Computed values

crystal & space group & system & method & remark & density of states within about 0.2 eV of the Fermi level [states/eV per atom] \\
\hline
Ti2CSb & P63/mmc, hexagonal & (11-20) slab, 8.0 Å film & r²SCAN & doubtful & 0.576 \\
Ba6Pt2Au & P-31m, trigonal & - & r²SCAN & - & 0.630 \\